{"formula": "Mg3Rh3Ge", "sg": "R-3m", "case": "In substituting for Mg, 1 in 12", "xc": "r2SCAN+rVV10", "substitution energy [eV]": 0.17}